We ran r2SCAN+rVV10 on Cs2TiBr4Cl2 (I4/mmm) and found that its atomic volume is 32 Å³/atom.
We ran HSE on AgCu intermetallic (R-3m) and found that its Debye temperature from elastic constants is 251.7 K.
We ran GGA-PBEsol on NaAsS2 (C2/c) and found that its CBM effective mass is 0.35 m0.
We ran HSE on Zr2WSi6 (C222) and found that its computed band gap is 0.0 eV.
When NbIrCuAl intermetallic (F-43m) is calculated with HSE, the E_form is -0.6 eV atom⁻¹.
We ran r²SCAN on the calcium copper gold oxide Ca2CuAuO4 (P4/mmm) and found that its N(E) within ~0.2 eV of E_F is 0.572 states/eV per atom.
When TaPd3 intermetallic (Pmmn) is calculated with EAM (force field) (remark: without LO-TO splitting), the highest phonon wavenumber at q = 0 (without LO–TO splitting) is 201 1/cm.
When the cesium magnesium gold sulfide CsMgAuS2 (Cmme) is calculated with r2SCAN+SOC, the E_form is -1.2 eV atom⁻¹.